Calculated properties

crystal & system & theory & remark & result \\
\hline
free-standing (011) slab of polar orthorhombic (Pca21) HfO$_2$ with 8 cation layers & [001] polar axis, 1 N per 37 Å² cell replacing O on the positive side, each paired with one H⁺ added to the negative side & r2SCAN+rVV10 & not checked against measurements & effective co-ordination number of cation layer 7, counting inwards from the face with positive bound polarisation charge 6.9; effective co-ordination number of cation layer 8, counting inwards from the face with positive bound polarisation charge 5.3 \\
unsupported 8-cation-layer ZrO$_2$ (100) slab cleaved from the tetragonal P42/nmc phase & orientation given for a 3.6 × 3.6 × 5.2 Å bulk cell, each surface with 3 NH in place of 3 O per 37 Å² & r2SCAN+rVV10 & not checked against measurements; it may have no barrier to the lower form; sensitive to the arrangement of H; only metastable & CN_eff (cation layer 7 from the higher-E$_{vac}$ side) 6.6; CN_eff (cation layer 8 from the higher-E$_{vac}$ side) 5.5 \\
free-standing (101) slab of polar orthorhombic (Pca21) Hf$_{0.5}$Zr$_{0.5}$O$_2$ with 8 cation layers & polar axis c, Hf and Zr in alternate planes, at +3% biaxial strain, with 1 × (OH⁻ added on the positive face and H⁺ added on the negative face) per 39 Å² cell & r2SCAN+rVV10 & not checked against measurements & effective co-ordination number of cation layer 7, counting inwards from the face with positive bound polarisation charge 6.4; effective co-ordination number of cation layer 8, counting inwards from the face with positive bound polarisation charge 4.7 \\